First-principles data

Formula & Symmetry & Case & Theory & Remark & Result \\
\hline
As2 In4 N1 P1 & No. 160 & -1.5% uniaxial strain along [0001] & GFN1-xTB (tight binding) & - & elastic strain energy 1.070 meV per atom; applied uniaxial stress (σ > 0 for tension) -0.980 GPa \\
F5 Li1 V1 & No. 15 & no spin & DFT (PBEsol) & - & ΔE with respect to the FM-initialized state 226.7 meV per V atom \\
Mg3 N8 W2 Zn3 & No. 6 & +1.5% biaxial strain in the (001) plane & SevenNet-l3i5 (machine-learned potential) & - & elastic strain energy 3.172 meV per atom; average of the two in-plane principal stresses (tension taken as positive) 2.591 GPa \\
fcc Ca & Fm-3m & - & DFT (PBEsol) & - & average v$_{F}$ 3.647 10⁵ m/s; ΔE relative to I4/mmm -14.57 meV per atom \\
Al1 Ga2 In1 O6 & No. 8 & - & DFT (PBEsol) & - & CBM effective mass 0.24 m_0 \\
YAlO3 & R32 & - & PBE+rVV10L & - & calculated smallest valence-to-conduction band gap at the same k-point 4.167 eV \\
SrPbTi2O6 & Fm-3m & - & DFT (PBEsol) & doubtful & hole eff. mass (directional harmonic avg.) 1.361 m_0 \\
VReS2Te2 & P-6m2 & - & PBE+D3(BJ) & - & DOS near E$_{F}$ (about ±0.2 eV) 0.534 states/eV per atom \\
Hg1 Se2 Zn1 & No. 156 & - & PET-OMat-S (machine-learned potential) & - & formation energy from the elements -0.42 eV/atom \\
Gd2 Ge1 Pd2 & No. 43 & - & PBE+U & - & magnetic moment 3.03 Bohr magnetons per atom \\
Al1 Co2 Ga1 & No. 123 & - & DFT (r2SCAN) & - & DOS near E$_{F}$ (about ±0.2 eV) 0.451 states/eV per atom; average v$_{F}$ 2.542 10⁵ m/s \\
Mn1 P1 Te3 & - & two-dimensional crystal & DFT (PBEsol) & - & DOS near E$_{F}$ (about ±0.2 eV) 0.455 states/eV per atom; spin polarisation in the vicinity of the Fermi level 51.92 %; maximum local spin moment 3.840 Bohr magnetons \\